Simulation summary

orthorhombic V$_3$CaO$_4$ (Cmmm) / r2SCAN+U / density: 4.91 g/cm³ / energy above competing phases: 58 meV/atom
tetragonal AlPrO$_3$ (I4/mcm) / DFT-r2SCAN / density: 6.68 g/cm³ / energy above competing phases: -97 meV/atom